First-principles data

harmonic transition-state theory on RPBE//rev-vdW-DF2 predicts that CH<sub>3</sub>CH<sub>2</sub>OH* dissociation to CH<sub>2</sub>CH<sub>2</sub>OH* and H* on Rh(111) with 1.9 preadsorbed methylcyclopentadienyl groups per nm² (1.57 nm² cell) (remark: any barrier to entering the layer is left out) has a log10 of the reactive uptake coefficient at 300 °C, excluding site blocking by the layer of -15.4.